Simulation summary

- Ca5Al2As6 (space group No. 55): r2SCAN+rVV10 shear modulus 39 GPa, Young's modulus 96 GPa
- SnGeO3 (space group No. 148): r2SCAN+rVV10 shear modulus 34 GPa, Young's modulus 83 GPa
- BiGaO3 (space group No. 206): r2SCAN shear modulus 53 GPa, Young's modulus 139 GPa
- RuRh (space group Pmma): r2SCAN shear modulus 139 GPa, Young's modulus 364 GPa
- Sn3O4 (space group No. 135): r2SCAN+rVV10 shear modulus 17 GPa, Young's modulus 48 GPa
- Cd14SnTe16 (space group No. 8): r2SCAN+rVV10 shear modulus 13 GPa, Young's modulus 35 GPa
- NiAlO2 (space group C2/m): r2SCAN shear modulus 98 GPa, Young's modulus 250 GPa
- Ba24In15SbP32 (space group No. 1): r2SCAN shear modulus 22 GPa, Young's modulus 55 GPa
- CaMo2F14 (space group No. 148): r2SCAN+U+rVV10 shear modulus 7 GPa, Young's modulus 18 GPa
- PtRhO4 (space group No. 10): r2SCAN shear modulus 97 GPa, Young's modulus 256 GPa
- LiNi2SbTe2 (space group No. 194): r2SCAN shear modulus 30 GPa, Young's modulus 76 GPa
- AcNiZn (space group No. 62): r2SCAN shear modulus 19 GPa, Young's modulus 51 GPa
- Rb3Pd9Ge4Si2 (space group No. 8): r2SCAN shear modulus 36 GPa, Young's modulus 95 GPa
- Co3Ir2Ga4Al2 (space group No. 164): PBEsol shear modulus 78 GPa, Young's modulus 206 GPa
- ScGa2Al (space group No. 123): r2SCAN shear modulus 58 GPa, Young's modulus 142 GPa
- Li3B2N2 (space group No. 71): r2SCAN+rVV10 shear modulus 73 GPa, Young's modulus 183 GPa